According to r²SCAN, diffusion of the N_O-V_O complex in theta-aluminum(III) oxide (C2/m) (path: the lowest for long-range travel along one line, charge -1) (remark: a rival form or path lies close; not checked against measurements) has a ΔVm (> 0 if the migration barrier rises under compression) of 2.2 Å3, a strain derivative of the migration barrier for biaxial strain in the (001) plane (tensile positive) of -41 meV/% and a strain coefficient of the migration energy under uniaxial tension along [100] of 59 meV/%.